Calculations on the transition-state structure for F diffusing into Mo$_{3}$Si(110) (Si termination) (10.3 F nm⁻² adsorbed layer with 7 atoms per cell, most weakly bound atom, between its lowest-energy site at depth 0 to 2.15 Å and that at depth 2.15 to 4.3 Å, other atoms of the layer left on the surface) with rev-vdW-DF2 yield a z(F) − z(top atoms of clean surface) of -2.99 Å, a closest fluorine–silicon contact distance of 1.80 Å, a closest fluorine–molybdenum contact distance of 2.04 Å, a nearest-neighbor F–F distance between this atom and the rest of the layer of 4.87 Å and a F Bader charge of -0.93 e.